Calculated properties

[RPBE on r²SCAN geometries] Al₃Ru₂ (space group I4/mmm), osmium diffusion via vacancies, on the Al sublattice, in a pair with one Al vacancy (remark: not checked against measurements; the host rearranges differently round the pair and the lone vacancy; in the lowest pair an atom of Ru has filled the Al vacancy and left its own site empty): impurity–vacancy binding energy (positive if attractive) = 0.61 eV
[RPBE on r²SCAN geometries] trimolybdenum silicide (space group Pm3̄n), cadmium diffusion via vacancies, on the Mo sublattice, in a pair with one Mo vacancy (remark: not checked against measurements): impurity–vacancy binding energy (positive if attractive) = 1.62 eV